Calculated properties

* Cu2PbGeS4 [I-4], +1.2% biaxial strain in the (001) plane: r²SCAN lattice constant a 5.600 Å, lattice constant c 11.17 Å, density 5.073 g/cm³, mean distance to the nearest neighbour 2.357 Å, shortest distance from Cu to its first shell of neighbours 2.318 Å, longest distance from Cu to its first shell of neighbours 2.387 Å
* trigonal MoS₂Te₂V [P3m1]: rVV10 density of states within about 0.2 eV of the Fermi level 0.294 states/eV per atom, spin polarisation near the Fermi level -55.80 %, largest spin moment on one atom 0.662 μB
* Mn2PBr [P3m1]: PBEsol mean Fermi velocity 1.810 10⁵ m/s, largest spin moment on one atom 3.415 μB
* hexagonal CFKO₃Sr [P-6m2], (0001) in-plane biaxial strain of +2%, no out-of-plane cell relaxation: PBE (remark: doubtful) hole mass (harmonic mean over directions) 2.124 m_e